DFT results

When the (10-1) face of baylissite (K2Mg(CO3)2·4H2O) (terminated by H over H, O2H2, O and KC) is calculated with r2SCAN+rVV10, the filled surface-state position with respect to the VB maximum is 0.38 eV and the isotropic surface stress f (tensile positive) is 0.0 N/m.
When a Pb-on-Bi substitution in BiMg2O2(PO4) (Pnma, #62) is calculated with r2SCAN with HSE06 band edges, the number of unpaired electrons in the +1 charge state is 0.00, the number of unpaired electrons in the 0 charge state is 1 and the number of unpaired electrons in the -1 charge state is 0.00.
We ran r²SCAN on a (110)-oriented YScAl4 surface (F-43m, #216) (terminated by half a plane of Al over YScAl2) and found that its E_vac − EF is 4.06 eV.
We ran r²SCAN on Al in dilute solid solution in inverse perovskite Sc3InN (remark: it replaces In) and found that its E_sol at the solubility limit is -0.01 eV and its solute misfit volume is -3.1 Å³ per solute atom.
When a (110)-oriented epsilon-bismuth oxide surface (terminated by BiO over BiO and 2 O) is calculated with r²SCAN, the calculated electronic band gap of the surface is 2.70 eV.
When a (001)-oriented La2Y3Si4 surface (P2_1/c, #14) (terminated by half a plane of Y over La) is calculated with r²SCAN, the E_surf is 1.05 J/m^2.
When the (110) face of Ag3PS4 (silver thiophosphate) (Pmn2_1, #31) (terminated by Ag over AgS2, from the bulk band edges) is calculated with HSE, the electron affinity χ is 3.68 eV.
We ran HSE on a (010)-oriented β-NaFeO2-type magnesium tin nitride surface (terminated by MgSnN2 over MgSnN2, pattern: 1 of 2 that end so, from the bulk band edges) and found that its electron affinity χ is 3.76 eV.
We ran HSE on an O-on-N substitution complexed with interstitial H in α-gallium nitride and found that its metastable E(2+/1+) - E_VBM is 2.93 eV, its metastable E_CBM - E(2+/1+) is 0.27 eV, its metastable E(1+/0) - E_VBM is 1.24 eV and its metastable E_CBM - E(1+/0) is 1.95 eV.
We ran r2SCAN+rVV10 on a (001)-oriented Ca3MgTe4 surface (P4/mmm, #123) (terminated by CaTe over CaTe and MgTe and, on the other side, terminated by CaTe over MgTe) and found that its mean E_surf is 0.44 J/m^2 and its average of the principal surface stresses (mean of both faces, tension positive) is 0.7 N/m.
When an Ag-on-Ca antisite defect in CaAcAgTe3 (P2_1/m, #11) is calculated with r2SCAN+rVV10 with HSE06 band edges (remark: further charges may be stable), the number of unpaired electrons in the 0 charge state is 1 and the number of unpaired electrons in the -1 charge state is 0.00.
We ran r²SCAN on the (001) face of NiP (nickel monophosphide) (Cmc2_1, #36) (terminated by half a plane of P over 2 Ni) and found that its E_vac − EF is 5.07 eV.